DFT (r2SCAN) run on Nb48BeSi15(110) (space group No. 1) finished: surface energy per unit area = 2.21 J m⁻²
DFT (r2SCAN) run on Y3Rh2In3(0001) (space group No. 189) finished: surface energy per unit area = 1.28 J m⁻²
r²SCAN+rVV10 run on Rb2SrBr4 (space group Pbam), (010) surface finished: surface energy per unit area = 0.28 J m⁻²
DFT (r2SCAN) run on TiZn8Ge3Si4P16(110) (space group No. 82) finished: surface energy per unit area = 1.22 J m⁻²
DFT (r2SCAN) run on MgPtAl2(130) (space group No. 63) finished: surface energy per unit area = 1.22 J m⁻²
DFT (r2SCAN) run on Li8In3(0001) (space group No. 166) finished: surface energy per unit area = 0.63 J m⁻²
DFT (r2SCAN) run on Sc7Ir2S2 (space group Imm2), (010) surface finished: surface energy per unit area = 1.03 J m⁻²
DFT (r2SCAN) run on Co14Al(001) (space group No. 136) finished: surface energy per unit area = 2.17 J m⁻²
DFT (r2SCAN) run on Fe4CoAl2 (space group R-3m), (10-14) surface finished: surface energy per unit area = 2.36 J m⁻²
DFT (r2SCAN) run on ZrCd7Sb16(11-1) (space group No. 5) (remark: perhaps lowered by a distortion) finished: surface energy per unit area = 0.32 J m⁻²
r²SCAN+rVV10 run on ZrPtCu4 (space group F-43m), (100) surface finished: surface energy per unit area = 2.32 J m⁻²
DFT (r2SCAN) run on La2OS2(011) (space group No. 14) finished: surface energy per unit area = 0.71 J m⁻²
DFT (r2SCAN) run on LaAg2Cd(110) (space group No. 225) finished: surface energy per unit area = 0.75 J m⁻²
DFT (r2SCAN) run on orthorhombic perovskite SrUO3(100) finished: surface energy per unit area = 0.77 J m⁻²
DFT-PBEsol run on Ti4MoTe4(130) (space group No. 87) finished: surface energy per unit area = 0.61 J m⁻²
DFT (r2SCAN) run on double perovskite Sr2ScNbO6(10-1) (space group No. 14) finished: surface energy per unit area = 1.31 J m⁻²
r²SCAN+U+rVV10 run on Ca2TaMoO6 (space group P21/c), (011) surface finished: surface energy per unit area = 1.83 J m⁻²
DFT (r2SCAN) run on Gd5Si2BO13 (space group Pm), (110) surface finished: surface energy per unit area = 1.41 J m⁻²
DFT (r2SCAN) run on Ti3Ta2MoB4(001) (space group No. 38) finished: surface energy per unit area = 3.04 J m⁻²
DFT (r2SCAN) run on Ag16BiGa7B8S32(101) (space group No. 82) finished: surface energy per unit area = 0.40 J m⁻²
DFT (r2SCAN) run on Ca2Pd4As3(20-21) (space group No. 189) finished: surface energy per unit area = 0.95 J m⁻²
DFT (r2SCAN) run on LuCu2Ga(10-13) (space group No. 194) finished: surface energy per unit area = 1.47 J m⁻²
DFT (r2SCAN) run on hR24-WB3(11-23) finished: surface energy per unit area = 3.02 J m⁻²
DFT (r2SCAN) run on CuAl8Si7O28 (space group P1), (1-11) surface (remark: may be polar) finished: surface energy per unit area = 1.06 J m⁻²